Simulation summary

DFT (r2SCAN) gives Sc4Sb3As [Cmmm] a Fermi-level DOS including spin-orbit effects of 0.14 per eV per atom.

DFT (r2SCAN) gives SrLa$_3$Mg$_4$ [Pmmm] a CIE L* of 80, a CIE 1976 a* coordinate of -2, a CIE b* of 5 and a C* (CIELAB color) of 5.

r2SCAN+rVV10 predicts that Cs$_2$Bi$_2$PuS$_6$ [C2/m] has a m*$_{DOS}$ (electrons) of 11 mₑ, a conduction-band effective DOS at 300 K of 8.9e+20 cm⁻³, an energy offset of the next same-spin conduction band of 0.16 eV, an effective hole mass of 1.1 mₑ, a density of states effective mass of holes of 1.2 mₑ and a valence band effective density of states N$_v$ at 300 K of 3.3e+19 cm⁻³.

DFT (r2SCAN) predicts that EuAl$_3$(BO$_3$)$_4$ [C2] has an elastic tensor component C$_{11}$ of 289 GPa, an elastic tensor component C$_{12}$ of 196 GPa, an elastic tensor component C$_{13}$ of 136 GPa, an elastic tensor component C$_{22}$ of 359 GPa, an elastic tensor component C$_{23}$ of 134 GPa and an elastic tensor component C$_{33}$ of 289 GPa.

DFT (r2SCAN) predicts that IrAgZn$_4$ [C2/m] has a volume-normalized absorption cross section of a small nanosphere in water (400–700 nm) of 18 μm²/μm³ and a volume-normalized absorption cross section of a small nanosphere in water (700–1350 nm) of 5.1 μm²/μm³.

r2SCAN+U gives SrFeNpO$_5$ [C2/c] a Fe spin moment magnitude (with SOC) of 3.29 Bohr magnetons, a Np spin moment magnitude (with SOC) of 1.01 Bohr magnetons and a total m$_s$ (with SOC) of 4.94 μB per formula unit.

DFT (r2SCAN) gives La$_5$CuZn$_4$ [P4/mmm] a bulk elastic modulus of 51 GPa.

DFT (r2SCAN) predicts that BeZnSn2As4 [I-4] has an abs(C$_Q$) for Zn of 2.80 MHz, a highest Zn NQR frequency of 0.840 MHz, an As-site V$_{zz}$ of -17.9 ×10²¹ V/m², a quadrupole asymmetry parameter for arsenic of 0.56, an abs(C$_Q$) for As of 135 MHz and a highest As NQR frequency of 70.9 MHz.

DFT (r2SCAN) predicts that Co₉NdSi₂ [I4₁/amd, tetragonal] has a Si-site V$_{zz}$ of 2.17 ×10²¹ V/m² and a quadrupole asymmetry parameter for silicon of 0.53.

DFT (r2SCAN) gives LaMg$_2$Pd$_2$ [I4/mmm] a width of the hyperbolic frequency range of 0.00 eV and a mean imaginary dielectric constant ε₂ due to interband transitions at wavelengths of 800 to 2500 nm of 43.

r2SCAN+rVV10 shifted to the HSE06 gap gives NdTeO$_3$Br [P4/nmm] a refractive index for 589 nm light polarised normal to the c axis of 3.35 and an index of refraction along c at a wavelength of 589 nm of 2.53.

r2SCAN+U predicts that La$_2$CuTi$_3$O$_{10}$ [I$\bar{4}$m2] has a La-site V$_{zz}$ of -3.38 ×10²¹ V/m², a quadrupole asymmetry parameter for lanthanum of 0.21, an abs(C$_Q$) for La of 16.8 MHz, a highest La NQR frequency of 3.59 MHz, a Cu-site V$_{zz}$ of -16.8 ×10²¹ V/m² and a quadrupole asymmetry parameter for copper of 0.00.

DFT (r2SCAN) gives Bi(SeO$_3$)Cl [Pnma] an energy above the convex hull of 0.0 meV per atom, a cohesive energy E$_c$ of 3.54 eV/atom, a density of 5.54 g cm⁻³ and a formation energy E$_f$ calculated with spin–orbit coupling (SOC) of -1.010 eV/atom.

DFT (r2SCAN) gives HgPu(PO$_4$)$_2$ [C2/m] a magnetisation μ$_{0M}$ of 0.25 T.

DFT (r2SCAN) predicts that MnCu$_5$Al$_6$ [Immm] has an elastic tensor component C$_{44}$ of 107 GPa, an elastic tensor component C$_{55}$ of 32.0 GPa and an elastic tensor component C$_{66}$ of 109 GPa.

DFT (r2SCAN) predicts that PtAu2Al6 [Immm] has an elastic tensor component C$_{44}$ of 51.4 GPa, an elastic tensor component C$_{55}$ of 31.2 GPa and an elastic tensor component C$_{66}$ of 52.9 GPa.